Calculated properties

Compound & Symmetry & Theory & Mass per unit volume [g/cc] & Average nearest-neighbor distance [Å] & a [Å] & Lattice parameter b [Å] & Unit cell dimension c [Å] & Lattice angle β of the conventional cell [deg] \\
\hline
monoclinic Mg3Zn4Te7 & #8 & hybrid DFT (HSE06) & 4.696 & 2.691 & 14.73 & 4.430 & 13.38 & 95.88 \\